| compound | space group | system | functional | remark | result |
|---|---|---|---|---|---|
| LiIrIn<sub>2</sub> intermetallic | Fm-3m, No. 225 | - | BLYP | - | density of states within about 0.2 eV of the Fermi level 0.449 states/eV per atom; mean Fermi velocity 7.742 10⁵ m/s |
| RbC8 | P6/mmm | -3% biaxial strain in the (0001) plane | r2SCAN+D3(BJ) | doubtful | density of states within about 0.2 eV of the Fermi level 0.209 states/eV per atom |
| Sr<sub>2</sub>Pd<sub>2</sub>In intermetallic | C2/c, No. 15 | ε<sub>biax</sub> = +4.5% in the (100) plane, all other strains zero | LDA | - | density of states within about 0.2 eV of the Fermi level 0.492 states/eV per atom |
| Zr<sub>2</sub>OsCo<sub>3</sub> intermetallic | R-3m, No. 166 | - | PBE | - | density of states within about 0.2 eV of the Fermi level 1.152 states/eV per atom; spin polarisation near the Fermi level -10.10 %; largest spin moment on one atom 0.380 μB |